First-principles data

ordered FeGa0.2Al0.8 (No. 123) / HISS / density of states within about 0.2 eV of the Fermi level 0.273 states/eV per atom / spin polarisation near the Fermi level -32.32 % / largest spin moment on one atom 2.508 μB
Li6Be3Si2Ge (Imm2) / SevenNet-l3i5 (machine-learned potential) / formation energy -0.20 eV per atom